Computed values

formula, symmetry, case, method, remark, result
clean ruthenium (0001) surface, -, "ordered monolayer of the amine C12H27N (R-NH2 → RNH2*, R = dodecyl), 4.54 molecules per square nanometre, with 2 in the computational cell", r2SCAN+rVV10 on rev-vdW-DF2 geometries, this kind of calculation missed its lab check; such changes were mostly too negative, work function change upon coating -2.91 eV
monoclinic HfO2, P21/c, "interstitial H next to interstitial H, charge -1, spin 1/2, about Ci symmetry", r2SCAN on HSE06 geometries, this charge is never the stable one, total hydrogen spin population 0.40 electrons; total hafnium spin population 0.38 electrons; total oxygen spin population 0.22 electrons
isolated neutral Ge–W diatomic system, -, "energies in the center-of-mass system, collision at zero impact parameter, lowest state found", scalar-relativistic PBE0, not checked against measurements, r_min(E = 300 eV) 0.890 angstrom; r_min(E = 1000 eV) 0.664 angstrom; r_min(E = 3000 eV) 0.4895 angstrom
the aqueous oxidation of the Si-Si bond of SiH3-SiH3 (a cluster model of silicon) by H2O2 with H3O⁺, -, "3 further explicit waters, etchant at 1 mol/L, its parts already together, one-step oxidation", ωB97M-V/SMD//B3LYP-D4, this method missed its lab check, ΔG‡ component at 25 °C from the electronic energy in vacuum 37.7 kJ/mol; continuum solvation contribution to the Gibbs energy of activation at 25 °C 61.1 kJ/mol; ZPE contribution to ΔG‡ at 25 °C -6.7 kJ/mol; thermal enthalpy part of the Gibbs energy barrier at 25 °C 3.0 kJ/mol; contribution of the entropy of activation to ΔG‡ at 25 °C (−TΔS‡) 39.5 kJ/mol
"bilayer SnSe2 (antiparallel, midway between AbC AcB and AbC BaC)", -, "P_⊥ = 2 GPa, sites bottom → top, anions uppercase", rev-vdW-DF2, not checked against measurements; sensitive to the choice of valence shells, stacking energy (enthalpy) referenced to AbC AcB 50.04 meV per unit cell; interlayer spacing d (between the facing atomic planes) 2.745 angstrom
gas-phase reaction Ir(C5Me5)(C2H4)2 + NH3 → Ir(NH2)(C2H4)2 + C5Me5H, -, -, PBE0-D3(BJ), not checked against measurements, "molar enthalpy of reaction, Δ_rH_m, at 298 K 235.2 kJ/mol; entropy of reaction at 298 K and 1 bar 47 J/(mol K)"
Al(CH3)F2(ads) → Al(CH3)F(ads) + F(ads) on the Mo(321) surface, -, -, optB88-vdW//rev-vdW-DF2, this method puts whole depositions too far uphill, Δ_rE for separately adsorbed species -0.13 eV
lone manganese atom on a free-standing one-layer 1H-TaS2 membrane with one missing S atom in the top face, -, -, RPBE on rev-vdW-DF2 geometries, not checked against measurements; assumes that the spin changes freely, "ΔE‡ for downward passage through the sheet, relative to the landing site on the upper face 2.52 eV; penetration barrier from below, relative to the landing site 2.55 eV"
beta-Si3N4, P63/m, "Ge at an interstitial site, in the lowest-lying minimum on its diffusion path", r2SCAN meta-GGA, not checked against measurements, Ω_rel at q = 0 5.0 Å^3
pristine Pt(111), -, "reaction MoOF4 → MoF4* + O*, 1.07 nm² of surface per supercell", r2SCAN+rVV10, its electronic state is in doubt, d_TS(Mo–O) of the bond cleaved in the reaction 2.59 angstrom; lower limit of the transition-state imaginary frequency 105 cm-1
zinc-blende GaAs, F-43m, "C at an interstitial site, charge 0, spin 1, about Cs symmetry, nucleus: Ga with 1 C at 1.97 Å and 3 As at 2.43 to 2.54 Å, 1.97 Å from the atom with the most spin, the higher in isotropic coupling's size of 2 such", r2SCAN on HSE06 geometries, -, spin-up minus spin-down electron count in the atom's Voronoi cell 0.020 electrons
Br⁻ production by DEA to gas-phase GeBr3 with GeBr2 as the neutral fragment, -, -, ωB97M-V//ωB97X-D3(BJ), not checked against measurements, 0 K thermochemical limit for the reaction -1.85 eV
the gas-phase reaction InBr3(NH3) → InBr3 + NH3, -, -, a collision-limit estimate on CCSD(T)//PBE0-D3(BJ), not checked against measurements, upper limit of log10 k∞ (k∞ in s⁻¹) at 200 °C 4.7; upper limit of log10 k∞ (k∞ in s⁻¹) at 300 °C 6.9; upper limit of log10 k∞ (k∞ in s⁻¹) at 400 °C 8.4
clean Si(100)-p(2×2) with buckled dimers, -, "Cl atom (bonded to Si of the surface) of reacted SiMe2Cl2 (split into C2H6ClSi (on Si) and Cl (on Si)), surface coverage 0.85 nm⁻²", HSE06 ΔSCF on r2SCAN+rVV10 geometries, not checked against measurements; other products may be lower, core-level Cl 2p3/2 binding-energy shift (relative to Cl bonded to Si in gaseous SiMe2Cl2) -1.76 eV
monoclinic ZrO2, -, "C at an interstitial site, charge +3, spin 1/2, about C1 symmetry, nucleus: O with 1 C at 1.39 Å and 3 Zr at 2.26 to 2.32 Å, 1.39 Å from the atom with the most spin", r2SCAN on HSE06 geometries, this charge is never the stable one, quadrupolar coupling constant χ of oxygen-17 -7.57 MHz; spin-up minus spin-down electron count in the atom's Voronoi cell 0.071 electrons
"methyl-terminated amorphous SiO2 with residual OH (2.8 Si-CH3 and 1.4 OH per nm²), a model of SiOCH", -, "reaction [C2H2O2]H* + RuO4 → [C2H2O2]ORuO2(OH)* at a full inhibitor layer of acetic acid (bound by AcOH + OH* → C2H3O2* + H2O; 0.7 per nm²), at a gas pressure of 10 Pa, in a 1.45 nm² simulation cell", transition-state theory on r2SCAN+rVV10, not checked against measurements; one patch of a glass that a learned potential made; the slab may have a lower form; with estimated vibrations, log10 of the attempt frequency for reaction from the adsorbed state in s⁻¹ at 250 °C 11.3; log10 of the rate constant from the adsorbed state in s⁻¹ at 250 °C -1.1
amorphous InGaZnO4 of low density (5.53 g/cm³), -, "O atom (bonded to 2 Ga and 1 Zn; 3.09 Å from the defect) at an O vacancy holding one H (charge -1; as H on metal; the missing O was bonded to 1 In, 1 Ga and 2 Zn; nearest metals Ga at 1.9 Å, Zn at 2.0 Å, In at 2.2 Å, Zn at 2.7 Å and Ga at 3.5 Å)", HSE06 on r2SCAN geometries, "such values missed their lab check; a learned potential made the glass; it may ionize in a larger cell; metals trap two of the electrons, and in HSE06 such forms are almost never as stable as charge +1", NQCC C_Q for ¹⁷O 5.26 MHz
pristine Cu(111), -, "reaction HfI4 → HfI3* + I* at a full inhibitor layer of acetic acid (bound by AcOH → C2H3O2* + ½ H2; 6.7 per nm²), at a gas pressure of 10 Pa, in a 1.48 nm² simulation cell", transition-state theory on r2SCAN+rVV10, "not checked against measurements; a higher saddle may lie on the way; from a constrained structure, not a true saddle; the inhibitors move aside, over an unknown barrier; the top may be a constrained point on the way into the layer; with estimated vibrations", log10 of the attempt frequency for reaction from the adsorbed state in s⁻¹ at 250 °C 12.1; log10 of the rate constant from the adsorbed state in s⁻¹ at 250 °C 6.7
stack of amorphous HfO2 on monolayer WS2, -, interface index 2, TASK, one small model of the interface; the same calculation in HSE06 missed its lab check, valence band offset (VBM of monolayer WS2 less that of amorphous HfO2) 0.77 eV; conduction band offset (CBM of amorphous HfO2 less that of monolayer WS2) 2.76 eV
bare TiN(100), -, "surface Ti atom (bonded to 5 N, and to O of the adsorbate; 0.1 Å below the adsorbate-free surface's top heavy atom; one of 4 alike) beside intact adsorbed Hf(OMe)4, coverage 0.86 per nm²", r2SCAN ΔSCF on r2SCAN+rVV10 geometries, "its lab check passed, but had no case like this", XPS chemical shift of Ti 2p3/2 from the substrate component 0.08 eV; initial-state contribution to the Ti 2p3/2 core-level shift relative to the substrate peak 0.16 eV; Ti 2p3/2 final-state shift vs. the substrate line -0.08 eV
silicon-germanium bond oxidation reaction between HO2⁻(aq) and Si(OSiH3)(GeH3)2-GeH3 (cluster representation of SiGe with its native oxide on top), -, "3 additional explicit water molecules, 1 M etchant, stepwise oxidation", r2SCAN-D4/SMD//B3LYP-D4, this method missed its lab check, "G(reactant complex) − G(separated reactants) at 25 °C 25.3 kJ/mol; Gibbs free energy change for forming the intermediate adduct from the separated reactants at 25 °C 0.9 kJ/mol; Gibbs energy at 25 °C of the 2nd TS (forming bond Ge–O, breaking bonds Si–Ge and O–O, one hydrogen transfer) minus that of the separated reactants -13.9 kJ/mol; Gibbs free energy of the product complex relative to the separated reactants at 25 °C -440.4 kJ/mol"
"Ta-doped In2O3 (Ia-3, 6.25% of In sites substituted, 1.9×10²¹ cm⁻³)", -, "ordered neutral dopants, site CN = 6 (O neighbors), undoped-host lattice (r2SCAN), site sym. 2, w/o SOC", TASK on r2SCAN geometries, "not checked against measurements; another form is close in energy, and other methods may prefer it; its carriers just fill a band of the ordered array, and might be free in a random alloy", "mean position above E_v of the Ta d level in the conduction band 5.41 eV; onset of the Ta d band within the conduction band, measured from the valence band top 4.79 eV; maximum energy of the Ta d band within the conduction band (VBM = 0) 6.20 eV; fractional occupancy f of the Ta d resonance in the conduction band 0.0 %; percentage tantalum character of the resonant Ta d level in the conduction band 55 %"
amorphous In-Zn oxide (In:Zn = 1:5), -, "In atom (bonded to 5 O and 1 H; to 5 O without the defect; 2.07 Å from the defect) at interstitial H (charge -1; as H on metal; nearest metals Zn at 1.6 Å, In at 2.1 Å, Zn at 2.6 Å, Zn at 3.2 Å and Zn at 3.2 Å)", LAK on r2SCAN geometries, "such values missed their lab check, which had only other elements; a learned potential made the glass; usually not the lowest form at this charge", ¹¹⁵In quadrupolar coupling constant C_Q -116 MHz
gas-phase reaction TiCl(OMe)3 → TiCl(OMe)2 + OMe, -, -, PBE0-D3(BJ), not checked against measurements, bond dissociation energy at 298 K (as an enthalpy) 371.7 kJ/mol; entropy of reaction at 298 K and 1 bar 183 J/(mol K)
hydrogenated amorphous silicon carbonitride (SiCN:H) with 39% H (modelled as Si36N22C28H54), -, "reaction Si-C + H2S → Si-SH + H-C of one molecule with one Si-C bond, at one 1.89 Å bond picked for a low transition state and for a low product, with the attacked Si bonded to 1 H, 1 N and 2 C, and the leaving C to 1 H and 3 Si at angles of 90°, 110° and 146° to the bond", transition-state theory on r2SCAN+rVV10, "not checked against measurements; the glass is a bond-switching model; may be several orders of magnitude too high; rough, as the saddle's unstable mode wasn't resolved; no tunnelling or back reaction", "log10 of the rate constant in s⁻¹ from the pre-reaction complex at 25 °C -17.0; log10 of the rate in s⁻¹, normalized per bond, at the equilibrium gas loading for 1 bar and 25 °C -17.1"
O vacancy with added H near the amorphous Al2O3/amorphous InGaZnO4 interface, -, 1.2 Å from interface 1 on the amorphous Al2O3 side, HSE06 hybrid DFT, "one site in one model; includes a wider rearrangement of the stack; a lower structure may be missing; the passivant doesn't stay bonded at the defect; binding against interstitial H probably comes from the glass's unlike sites, not an attraction; not checked against measurements", "binding energy versus interstitial H 5.2 Å into amorphous Al2O3, positive if bound, E_F at the center of the a-InGaZnO4 band gap 0.56 eV"
gaseous FeCp(NH2), -, name: amido(cyclopentadienyl)iron, PBE0-D3(BJ)//ωB97X-D3(BJ), not checked against measurements, IP_vert 7.37 eV; EA_v 0.28 eV; adiabatic EA 0.41 eV; anion vertical electron detachment energy (VEDE) 0.53 eV
amorphous In2O3, -, "O atom (bonded to 4 In; 2.75 Å from the defect) at an O vacancy (charge +2; the missing O was bonded to 4 In; nearest metals In at 2.5 Å, In at 2.6 Å, In at 2.6 Å, In at 2.8 Å and In at 3.3 Å)", LAK on r2SCAN geometries, such values missed their lab check; a learned potential made the glass, NQCC C_Q for ¹⁷O 3.31 MHz
clean AlN(10-10) surface, -, "N atom (in C2H6N; bonded to 2 C, and to Al of the surface) of reacted SiMe2(NMe2)2 (split into C4H12NSi (on Al and N) and C2H6N (on Al)), surface coverage 1.08 nm⁻²", r2SCAN+rVV10, other products may be lower, "shortest N–C bond 1.44 angstrom; largest bond length d(N–C) 1.45 angstrom; N(adsorbate)-Al(surface) bond distance 1.84 angstrom; height along the surface normal, measured from the adsorbate-free slab's topmost heavy atom 1.9 angstrom"
wurtzite GaN with 8.33% Ca and 8.33% Ge on the cation sublattice, -, "unstressed single-domain crystal, disorder represented by a single Ga40Ca4Ge4N48 quasirandom cell", DFT-LDA, not checked against measurements, elastic constant C11 318 GPa; elastic constant C12 129 GPa; elastic constant C13 106 GPa; elastic constant C33 339 GPa; elastic constant C44 82 GPa
O vacancy close to the GaN(0001)/Al2O3 interface, -, "1.1 Å into the amorphous Al2O3 from interface 2, the N face, (000-1), of GaN against Al2O3, total charge +1, reaction: H in the O vacancy → the vacancy + H on a nearby anion", HSE06 hybrid DFT, one path at one site in one model; not checked against measurements, forward reaction barrier 2.16 eV; E_TS − E_FS 0.85 eV; reaction energy 1.31 eV
gaseous Ga(O)H, -, name: hydridooxogallium, PBE0-D3(BJ)//ωB97X-D3(BJ), not checked against measurements, IP_vert 9.94 eV; IE_ad 9.71 eV; adiabatic EA 0.79 eV; anion vertical electron detachment energy (VEDE) 1.71 eV